DFT results

[phonons at Γ and the response to a field (r²SCAN)] ZrSnSe4 (space group Imm2): static dielectric constant used in AMSET = 19.6, effective polar optical phonon energy = 18 meV